First-principles data

* LaPdPtGa (#187): DFT (r2SCAN) field gradient Vzz (Pt) 24.2 ×10²¹ V/m², field gradient's asymmetry (Pt) 0.00
* AgCd2AlO4 (#121): DFT (r2SCAN) rms displacement along one axis at 298 K (Ag) 0.193 Å, rms displacement along one axis at 298 K (Cd) 0.117 Å, rms displacement along one axis at 298 K (Al) 0.095 Å, rms displacement along one axis at 298 K (O) 0.115 Å
* C12H12HgN6O8 (#2): r2SCAN+rVV10 field gradient Vzz (Hg) -39.0 ×10²¹ V/m², field gradient's asymmetry (Hg) 0.68, quadrupole coupling size (Hg) 365 MHz, highest NQR line (Hg) 196 MHz
* ZrRhIrIn (#119): DFT (r2SCAN) field gradient Vzz (Rh) 0.36 ×10²¹ V/m²